Simulation summary

Compound  System  Functional  Remark  ¹⁷O quadrupole coupling C_Q (eQV_zz/h) [MHz]  Electric-field-gradient (EFG) asymmetry η
amorphous InGaZnO4 (cooled at 270 K/ps)  O atom (bonded to 2 Ga and 1 Zn at 1.83 to 1.92 Å), defect-free, quenched sample 8  DFT-r2SCAN  such values missed their lab check; a learned potential made the glass  4.61  0.14